Computed values

clean Cu(111) surface, TiBr4 adsorbed on a full inhibitor layer of butanethiol (bound by BuSH → C4H9S* + ½ H2; 6.1 per nm²), simulation cell cross-section 1.48 nm²
functional: r2SCAN+rVV10
nearest-neighbor distance from the molecule's Ti to inhibitor H: 3.14 angstrom
height of the precursor's Ti relative to the undisturbed layer's topmost non-H atom: 3.9 angstrom
net charge of the adsorbed molecule by Bader charge analysis: -0.29 e